InSiTe3, atomically thin sheet by DFT-PBEsol -> direction-averaged hole mass mh (harmonic mean) 0.302 m₀
Cs2H2SSe (P-1) by MS-B86bl -> direction-averaged hole mass mh (harmonic mean) 1.626 m₀
AlPS4 (C2/m), atomically thin sheet, 2-layer by BLYP+D3 -> direction-averaged hole mass mh (harmonic mean) 1.064 m₀
BTeS (P-1) by r²SCAN+D3(BJ) -> direction-averaged hole mass mh (harmonic mean) 0.307 m₀
PtLaI (P-3m1) by rVV10 -> direction-averaged hole mass mh (harmonic mean) 0.537 m₀, Hill shear modulus 11.38 GPa, Young's modulus (Voigt–Reuss–Hill average) 30.60 GPa, second-order elastic constant C11 56.45 GPa, second-order elastic constant C12 29.42 GPa
PoSbBr (P3m1), atomically thin sheet, 2-layer by rVV10 (remark: doubtful: the gap is so narrow that the bands may be inverted) -> direction-averaged hole mass mh (harmonic mean) 0.848 m₀
Pb2GeBr6 (P-31m) by DFT (LDA) -> direction-averaged hole mass mh (harmonic mean) 0.722 m₀
Rh2As2TeSe (P21) by AM05 -> direction-averaged hole mass mh (harmonic mean) 0.316 m₀